Simulation summary

Ta(CH3)3Cl adsorbate on TaSi2(10-12), Si-terminated was studied in rev-vdW-DF2 (remark: some starts fell apart, so it may be short-lived), where its Bader charge on the adsorbate (net) equals -0.39 e, its work-function difference between the surface with and without the adsorbate, one adsorbate per 1.53 nm² equals -0.12 eV and its highest harmonic wavenumber of the adsorbate equals 3017 1/cm. The etch step (*Ge)2(*GeCl)GeCl + HCl(g) → (*Ge)2GeCl2 + *GeHCl (HCl breaking the Ge-Ge dimer bond) on Ge(100)-(2×1) surface with every surface dimer terminated by one Cl per atom (1.28 nm² cell) was studied in transition-state theory on r2SCAN+rVV10 (remark: this method missed its lab check on barriers), where its log10 of the gas-surface reaction rate per open site in s⁻¹ at 1 Torr and 25 °C, gas phase as the initial state equals -19.3, its log10 of the gas-surface reaction rate per open site in s⁻¹ at 1 Torr and 250 °C, gas phase as the initial state equals -9.7, its log10 of the gas-surface reaction rate per open site in s⁻¹ at 1 Torr and 600 °C, gas phase as the initial state equals -4.5 and its log10 k_ads→TS (s⁻¹) at 25 °C, adsorbed state as reactant equals -12.7. Within rev-vdW-DF2, the CH3C(CH)CHC(CH2)CH3/Ru(10-15) adsorption system is found to have a Bader charge on the adsorbate (net) of -0.78 e, a work-function difference between the surface with and without the adsorbate, one adsorbate per 1.35 nm² of -0.61 eV and a highest harmonic wavenumber of the adsorbate of 3063 1/cm. Within PBE0-D3(BJ) on r2SCAN+rVV10 geometries, one CO2 molecule in BPSG dielectric containing three boron and two phosphorus atoms per 14 silicon atoms (represented by Si28B6P4O75) (at one cell's bottleneck, in a ring of 6 Si, 2 B and 8 O atoms, centred 2.46 Å from the nearest atom of the undisturbed glass, closest contact O to O 2.51 Å) (remark: not checked against measurements; the glass is a bond-switching model) is found to have a gas permeation barrier, taken as the maximum insertion energy along the easiest path through the glass with respect to the free gas of 0.98 eV and a diffusion barrier (highest point on the lowest-barrier path through the glass, relative to the lowest-energy site) of 1.36 eV. Within r2SCAN+rVV10, a free-standing rock-salt (Fm-3m) MgO(110) slab with 10 cation layers (2×2 cell, with 1 × (3 O replaced by 2 N) on each face per 50 Å² cell) (remark: not checked against measurements) is found to have a mean cation Bader charge Q_B in cation layer 1 from the surface, averaged over the upper and lower faces of 1.62 e, a mean cation Bader charge Q_B in cation layer 2 from the surface, averaged over the upper and lower faces of 1.64 e, a mean cation Bader charge Q_B in cation layer 3 from the surface, averaged over the upper and lower faces of 1.66 e, a mean cation Bader charge Q_B in cation layer 4 from the surface, averaged over the upper and lower faces of 1.67 e and a mean cation Bader charge Q_B in cation layer 5 from the surface, averaged over the upper and lower faces of 1.67 e. Within LAK on r2SCAN geometries, an In atom (bonded to 6 O; 3.97 Å from the defect) at an O vacancy (charge 0; the missing O was bonded to 3 Ga; nearest metals Ga at 1.4 Å, Ga at 1.5 Å, Ga at 2.3 Å, Ga at 2.7 Å and Ga at 3.4 Å) in amorphous ternary oxide containing indium and gallium in a mole ratio of 1 to 5 (remark: such values missed their lab check, which had only other elements; a learned potential made the glass; includes a lasting rearrangement of the glass) is found to have a ¹¹⁵In nuclear quadrupole coupling constant (C_Q) of -155 MHz. Within DFT (r2SCAN), amorphous indium gallium zinc oxide (In:Ga:Zn = 1:1:4 in atomic ratio) with interstitial hydrogen (156-atom sample no. 3, Fermi level at the conduction band minimum, against ½H2) (remark: a learned potential made the glass; the activation energy is too high, to judge by measurements) is found to have an E_f + E_m (lowest formation energy, long-range migration barrier), q = +1 of 0.07 eV. Within r2SCAN ΔSCF, an O atom (neighbours Ga at 1.79 Å (which has 4 O), Zn at 2.08 Å (4 O), In at 2.21 Å (6 O), In at 2.28 Å (5 O); 2.61 Å from the defect) at interstitial H (charge -1; as H on metal; nearest metals In at 1.8 Å, Zn at 2.0 Å, Zn at 2.4 Å, Zn at 2.5 Å and In at 3.2 Å) in reduced-density amorphous InGaZnO4 (ρ = 5.24 g cm⁻³) (remark: not checked against measurements; a learned potential made the glass; usually not the lowest form at this charge; without the cell's charged background, about 0.2 eV higher per unit of positive charge) is found to have an O 1s BE shift vs. mean O BE of the defect-free film of -0.20 eV. [Cr(OH)3(H2O)3]⁰(aq) (octahedral, quartet) was studied in B3LYP-D4/C-PCM with no outer waters, where its harmonic wavenumber of the highest-frequency mode equals 3819 1/cm. magnesium-doped ZrO2 in the polar Pca2_1 phase, Mg on 3.12% of cation sites with compensating V_O on 1.56% of O sites ((111) film at -2% biaxial strain, one quasi-random Zr31MgO63 cell, uniform polarization reversal with oxygen crossing the cation planes, through Pbcm) was studied in r2SCAN+rVV10 (remark: this method missed its lab check; real films switch at far lower fields), where its forward intrinsic coercive field (maximum-slope estimate from the switching path) equals 12.7 MV/cm and its intrinsic switching field from the maximum slope of the energy path, backward equals 13.1 MV/cm. AlH2(2,4-pentanedionate) on RhAl(110) with Al/Rh termination (acac: acetylacetonate) was studied in r2SCAN+rVV10//rev-vdW-DF2 (remark: the same calculation in rev-vdW-DF2 missed its lab check on binding energies), where its harmonic-oscillator adsorption free energy at 10 Pa, 200 °C equals -2.33 eV, its harmonic-oscillator adsorption free energy at 10 Pa, 300 °C equals -2.05 eV and its harmonic-oscillator adsorption free energy at 10 Pa, 400 °C equals -1.78 eV. The etch step (*Si)2(*SiH)GeH + HCl(g) → (*Si)(*SiH)GeHCl + *SiH (HCl breaking the Ge-Si back bond) on Si0.5Ge0.5(100)-(2×1) slab with every dimer atom bonded to a single H (at a site where one Ge atom starts bonded to H at 1.54, Si at 2.40, Si at 2.41, Si at 2.44 Å, 1.22 nm² cell) was studied in ωB97M-V//r2SCAN+rVV10 (remark: not checked against measurements; one random arrangement of the alloy; other bonds change too), where its reaction energy referenced to the separated reactants equals 1.63 eV. Within transition-state theory on r2SCAN+rVV10, an inhibitor layer of butylphosphonic acid (bound by BuPO3H2 → BuPO3H2*) on TiN(111), with a full layer of O in the places of the next N, and H on one O in three (1.62 nm² cell, 0.6 molecules per nm²) (remark: this method missed its lab check on layers' densities and losses) is found to have a log10 of the molecular desorption rate constant in s⁻¹ at 150 °C of 1.1, a log10 of the molecular desorption rate constant in s⁻¹ at 250 °C of 4.7, a log10 of the molecular desorption rate constant in s⁻¹ at 350 °C of 7.1 and a log10 of the molecular desorption rate constant in s⁻¹ at 450 °C of 8.8. Within ωB97X-D3(BJ), gaseous Si(allyl)H3⁺ (doublet, cation of: (allyl)silane) is found to have a Hirshfeld atomic charge of Si of 0.47 e, an allyl ligand charge (Hirshfeld) of 0.60 e, a Hirshfeld atomic charge of each terminal H bound to the Si centre of -0.01 e, an integrated spin density on the Si atom (Hirshfeld partitioning) of 0.11, a Hirshfeld spin population on the allyl ligand of 0.86 and a Hirshfeld atomic spin population of each lone hydrogen atom on the central silicon of 0.03. a perfect crystal of fcc Cu (pulled normal to (111) at 0 K with the lateral lattice held and no shear, in its smallest cell, which allows no slip, tension positive) was studied in RPBE, where its normal traction at 0% strain equals 0.0 GPa, its normal traction at 3% strain equals 5.4 GPa, its normal traction at 6% strain equals 9.6 GPa, its normal traction at 9% strain equals 13.0 GPa, its normal traction at 12% strain equals 15.6 GPa and its normal traction at 15% strain equals 17.3 GPa. a rearranged form of amorphous Si3N4 with NH2 and NH, after replacing 0.9 NH2 per nm² by F (1.16 nm² cell) was studied in r2SCAN+rVV10 (remark: one patch of a glass that a learned potential made), where its average Bader charge, before surface modification, on surface Si atoms that receive 1 added F equals 3.19 e, its avg. Bader partial charge, surface Si carrying 1 added F, after modification equals 3.24 e, its initial mean bond distance to back-bonded N neighbours, intact bonds, for surface Si that takes up 1 added F equals 1.757 Å and its average length of the unbroken Si–N back bonds after surface modification, for surface Si atoms with 1 added F attached equals 1.742 Å. Within a collision-limit estimate on CCSD(T)//PBE0-D3(BJ), the gas-phase reaction Ti(C5Me5)(OH)3 → Ti(C5Me5)(OH)2 + OH (remark: not checked against measurements) is found to have a log10 of the upper limit to the high-pressure-limit rate constant (s⁻¹) at 200 °C of -27.1, a log10 of the upper limit to the high-pressure-limit rate constant (s⁻¹) at 300 °C of -19.1 and a log10 of the upper limit to the high-pressure-limit rate constant (s⁻¹) at 400 °C of -13.5. Within HISS, a near-interface N dangling bond back-bonded to three Ga atoms in Al2SiO5/GaN(0001) (1.1 Å into the GaN from interface 2, the N face, (000-1), of GaN against Al2SiO5, total charge +1, reaction: among the atoms of N-H + H on an anion, a step that breaks N-H, Al-O, O-H, O-Al, Al-O and Al-O and forms N-H, Al-O, O-Al, Al-O, O-Al and O-H) (remark: one path at one site in one model; a more direct path may be much lower; an end point may not be fully relaxed; more than one step, with one saddle converged; not checked against measurements) is found to have a saddle-point energy referenced to the lone neutral dangling bond, a free H2 molecule and a hole at the GaN VBM of -3.16 eV. Within transition-state theory on ωB97M-V//r2SCAN+rVV10, the reaction O-SiH(NMe2)2* → O-SiH2(NMe2)* + MeN=CH2 (β-hydride elimination; following O-H* + SiH(NMe2)3 → O-SiH(NMe2)2* + HNMe2; the grafted Si is bonded to one O of the surface) on amorphous SiO2 with 4.1 OH/nm² (1.45 nm² cell) (remark: not checked against measurements; one patch of a glass that a learned potential made) is found to have a base-10 logarithm of the barrier-crossing rate constant in s⁻¹ at 100 °C of -29.7, a base-10 logarithm of the barrier-crossing rate constant in s⁻¹ at 200 °C of -20.9, a base-10 logarithm of the barrier-crossing rate constant in s⁻¹ at 300 °C of -15.1 and a base-10 logarithm of the barrier-crossing rate constant in s⁻¹ at 400 °C of -11.1. the gas-phase dissociation Ta(NtBu)(NEt2)3⁺ → Ta(NEt2)3 + NtBu⁺ (rearranged) was studied in ωB97M-V//ωB97X-D3(BJ) (remark: not checked against measurements), where its E_diss at 0 K equals 5.32 eV. Within RPBE-D3//r2SCAN+rVV10, F adatom on NH2/H-terminated GaN(10-10) (one NH2 per top Ga, one H per top N) (coverage 1.01 per nm²) (remark: not checked against measurements; at best metastable, as a reacted form is lower in r2SCAN+rVV10) is found to have an E_ads (negative for stable adsorption) of -2.45 eV and an E_ad referenced to 0.5 F2 of -1.47 eV. oxygen vacancy near the a-SiO2/a-InGaZnO4 interface (model 2) (4.2 Å into the amorphous InGaZnO4 from interface 1, at a site bonded to 3 Ga) was studied in DFT (r2SCAN) (remark: one site in one model; includes a wider rearrangement of the stack; not converged with the cell's size; a lower structure may be missing; the same calculation in HSE06 missed its lab check), where its effective U for charge state +1 equals -1.15 eV. Within DFT (r2SCAN), a Zn atom (neighbours O at 1.89, 1.95 and 1.96 Å; nearest metal Ga at 2.77 Å; 1.9 Å from the defect) at an O vacancy (charge +1; the missing O was bonded to 1 In, 1 Ga and 2 Zn; nearest metals Ga at 1.9 Å, Zn at 1.9 Å, In at 2.1 Å, Zn at 2.4 Å and In at 3.3 Å) in amorphous In-Ga-Zn oxide (In:Ga:Zn = 1:1:2) (remark: a learned potential made the glass; it may ionize in a larger cell; this form is never the stable one in HSE06) is found to have a s-like net spin within the atom's PAW radius of 0.009 electrons, a p component of the local spin magnetization in the PAW sphere of 0.021 electrons and a d-projected spin population within the atomic PAW sphere of 0.018 electrons. hydroxylated monoclinic ZrO2(-111), with 4.5 bridging OH per nm², after adsorbing 6.0 HF per nm² (1.33 nm² cell) was studied in HSE06//r2SCAN+rVV10 (remark: a rebuilt layer, which a real surface needn't reach), where its surface-modification-induced change in vacuum level relative to the electrostatic potential at the slab center equals 0.31 eV. Within optB88-vdW//rev-vdW-DF2, SiCl3CH3 adsorbed on Ru/Si-terminated CsCl-type RuSi(110) (remark: the same calculation in rev-vdW-DF2 missed its lab check) is found to have an adsorption energy (negative values indicate binding) of -0.53 eV and a formation energy relative to CH4(g), SiH4(g), HCl(g) and H2(g) of -2.99 eV. the aqueous equilibrium [Mn(H2O)6]²⁺ + C2H6O7P2²⁻ ⇌ [Mn(C2H6O7P2)(H2O)4] + 2 H2O (ligand, in any protonation state: 1-hydroxyethane-1,1-diphosphonate) was studied in ωB97M-V/SMD//B3LYP-D4 with 12 explicit outer waters (remark: this method missed its lab check; the method's mean absolute error on like measurements is 1.8 log units), where its log10 of the complex formation constant at 25 °C equals 5.7 and its Δ_rG⦵(25 °C) equals -32.3 kJ/mol. Within DFT (r2SCAN), an In atom (bonded to 6 O; 3.65 Å from the defect) at an O vacancy holding one H (charge -1; as H on metal; the missing O was bonded to 3 In and 1 Ga; nearest metals Ga at 1.6 Å, In at 2.3 Å, In at 2.6 Å, In at 3.0 Å and In at 3.6 Å) in amorphous ternary oxide containing indium and gallium in a mole ratio of 3 to 1 (remark: not checked against measurements; a learned potential made the glass; it may ionize in a larger cell; metals trap two of the electrons, and in HSE06 such forms are almost never as stable as charge +1; without the cell's charged background, about 0.2 eV higher per unit of positive charge; with the core hole its sign may differ) is found to have an initial-state In 1s core-level binding energy shift relative to the In average in the defect-free film of -0.42 eV and an In 1s binding energy shift without final-state effects, relative to the same atom in the absence of the defect of -0.23 eV. Within ωB97M-V//PBE0-D3(BJ), the gas-phase reaction B(NHMe)3 → BH(NHMe)2 + HN=CH2 (remark: not checked against measurements) is found to have a one-step enthalpy of the transition state relative to the reactants at 298 K of 317.0 kJ/mol, a Δ‡G (one step, 298 K, 1 bar) of 321 kJ/mol, a Δ‡G (one step, 500 K, 1 bar) of 324 kJ/mol and a Δ‡G (one step, 700 K, 1 bar) of 327 kJ/mol. Sn(NMe2)4 adsorbed on bare rutile SnO2(110) (coverage 0.78 per nm², intact) was studied in rev-vdW-DF2//r2SCAN+rVV10 (remark: not checked against measurements; depends on the slab's thickness), where its E_ads (negative for stable adsorption) equals -2.69 eV. Within optB88-vdW//rev-vdW-DF2, the loss of one O atom from adsorbed MoOF4 to the Mo(110) surface, leaving MoF4* and O* (remark: this method puts whole depositions too far uphill) is found to have a ΔE_r (each adsorbed species calculated separately) of -0.93 eV. Within rev-vdW-DF2, splitting of Hf(NH2)Cl2* into HfCl2* + NH2* on the mixed hafnium/nitrogen-terminated HfN(100) surface (remark: this method puts whole depositions too far uphill; the program warned about an electronic state) is found to have a ΔE_r (each adsorbed species calculated separately) of 0.45 eV. Within B2GP-PLYP-D3(BJ)//ωB97X-D3(BJ), the gas-phase dissociation MnCp(OH) → Mn(OH) + Cp (remark: not checked against measurements) is found to have a 0 K bond dissociation energy of 3.30 eV.